Computed values

Ga6P3As2Sb (Cm), Ge substituting for As (site 2 of 2), 1 in 6 / r2SCAN+D3(BJ) / energy of substitution: 1.22 eV
Ti$_2$SnN (P6$_3$/mmc), Pb replacing Sn, 1 in every 8 substituted / r2SCAN+SOC / energy of substitution: 0.53 eV
BaCrO4 (Pnma), W substituting for Cr, 1 in 8 / mBEEF (remark: doubtful: it includes the strain energy of another functional's geometry) / energy of substitution: -1.88 eV
Ir$_2$Ga (P2/m), Co replacing Ir (next to 6 Ga and 7 Ir), 1 in every 16 substituted / HSE06 / energy of substitution: 1.05 eV